Simulation summary

With DFT-HSE06, we obtain for cubic Sr2GeTcO6 in #225 a calculated band gap of 2.26 eV.
With DFT-r2SCAN, we obtain for orthorhombic AgScIr2O6 in #62 a largest atomic moment of 0.29 μB, a magnetisation of 0.00 T and a lead of parallel spins over the best other order of -4 meV per magnetic atom.